First-principles data

Within RPBE, N solute at the Σ13 (431)/[-111] symmetrical tilt grain boundary of bcc Mo (1 solute atom per 1.01 nm²) (remark: the same calculation in r2SCAN missed its lab check) is found to have an energy change on moving the solute from an interstitial site in bulk Mo to the most stable segregation site of -1.50 eV.